{"compound": "hydroxylated α-Al2O3(0001) with a bridging OH density of 15.3 nm⁻²", "system": "band of the O-H stretch of hydrogen-bonded OH bonded to two Al (the higher in wavenumber of 2 such; one mode per cell) at the reacting site before the step O-SiMe3* + TiCl4 → O-TiCl3* + SiMe3Cl (earlier: SiMe3(NMe2) binds at O-H and loses NMe2 as HNMe2), 1.4 nm² cell", "method": "GGA-PBEsol", "remark": "not checked against measurements", "surface-normal component of the infrared intensity per cell [km/mol]": 130}
{"compound": "Si(001)-2×1 surface without adsorbates", "system": "band of the scissor of AsH2 bonded to Si (one mode per cell) at the reacting site after the step AsH3(g) → AsH2* + H* (at the two atoms of one dimer (bare Si and bare Si)), 2.4 nm² cell", "method": "rev-vdW-DF2", "remark": "not checked against measurements; the product may have lower forms", "surface-normal component of the infrared intensity per cell [km/mol]": 0.3}